DFT results

Calculations on ZrRu2N3 (P4/mmm, tetragonal) with DFT (LDA) (remark: doubtful: it includes the strain energy of another functional's geometry) yield a ΔHf of -0.39 eV/atom.